First-principles data

Task: estimate the r²SCAN result for the complex formed by a vacancy on the oxygen sublattice and a vacancy on the oxygen sublattice (V(O)–V(O)) in monoclinic InGaZnO4 in No. 10 (Ga/Zn row ordering, q = +2, O site with bond lengths Zn–O 1.98 Å (×1) and In–O 2.15–2.17 Å (×3)) (remark: such values missed their lab check).
Answer: mean initial-state O 1s binding energy shift of 2 atoms at 4.3 Å from the defect centre, relative to the pristine crystal 0.69 eV and mean initial-state O 1s binding energy shift of 2 atoms at 5.4 Å from the defect centre, relative to the pristine crystal 0.99 eV

Task: estimate the B2GP-PLYP-D3(BJ)//ωB97X-D3(BJ) result for dissociative ionization of gas-phase TiCl(NH3) by electron impact to give Ti(NH3)⁺ + Cl + 2e⁻ (remark: not checked against measurements; a ground state's spin is unsure).
Answer: minimum energy thermochemically required for the reaction at 0 K 10.06 eV

Task: estimate the rev-vdW-DF2 result for the band of the antisymmetric Si-H stretch of SiH2 bonded to Cl and Ge (one mode per cell) at the reacting site after the step SiH2Cl2(g) → SiH2Cl* + Cl* (at the two atoms of one dimer (bare Si and bare Ge)) on otherwise hydrogen-saturated 2×1 silicon (001) surface (simulation cell of 2.4 nm²) (remark: the product may have lower forms).
Answer: ν̃_harm 2139 cm⁻¹

Task: estimate the transition-state theory on r2SCAN+rVV10 result for the reaction HfCpCl3 → Hf(C5H5)Cl2* + Cl* (HfCpCl3 = trichloro(cyclopentadienyl)hafnium) at a full inhibitor layer of bis(dimethylamino)dimethylsilane (bound by SiMe2(NMe2)2 → SiC6H17N2* + ½ H2; 1.9 per nm²) on Ru (0001), bare (1.57 nm² periodic slab, gas held at 10 Pa) (remark: not checked against measurements; from a constrained structure, not a true saddle; the inhibitors move aside, over an unknown barrier; the top may be a constrained point on the way into the layer; with estimated vibrations).
Answer: log10 of the net turnover frequency in s⁻¹ at 150 °C, neglecting competing reactions -7.1, log10 of the net turnover frequency in s⁻¹ at 250 °C, neglecting competing reactions -6.0 and log10 of the net turnover frequency in s⁻¹ at 350 °C, neglecting competing reactions -5.5